According to EAM (force field), Pt₈Co (space group I4/mmm, #139) has a bulk modulus of 288 GPa. According to DFT (PBEsol), TiVMo6 (space group P4/mmm) has a bulk modulus of 249 GPa.